{"compound": "amorphous HfO2 with 6.7 OH per nm²", "system": "surface Hf atom (bonded to 6 O, and to F of the adsorbate; 3.1 Å below the adsorbate-free surface's top heavy atom) beside reacted XeF2 (split into Xe (with no bond to the surface) and 2 × F (on Hf)), coverage 0.84 per nm²", "method": "PBEsol ΔSCF on r2SCAN+rVV10 geometries", "remark": "its lab check passed, but had no case like this; one small patch, and a learned potential made the glass; its calibration, in a metal, may not carry over; other products may be lower; less sure for a transition metal in a compound", "Hf 4f7/2 core-level binding energy (CLBE, from the surface's pre-adsorption vacuum level, aligned to one measured peak) [eV]": 20.36}
{"compound": "α-cristobalite SiO2(101) with 4.9 single silanols per nm²", "system": "Hf atom (in CH4Cl2HfN; bonded to N and 2 Cl, and to 2 O of the surface) of the adsorbed product of the step O-HfCl3* + MeNH2 → O-HfCl2(NHMe)* + HCl (earlier: HfCl4 binds at O-H and loses Cl as HCl), coverage 0.61 per nm²", "method": "HSE06 ΔSCF on r2SCAN+rVV10 geometries", "remark": "its lab check passed, but had no case like this; its calibration, in a metal, may not carry over; the product may have lower forms; less sure for a transition metal in a compound", "Hf 4f7/2 core-level binding energy (CLBE, from the surface's pre-adsorption vacuum level, aligned to one measured peak) [eV]": 22.86}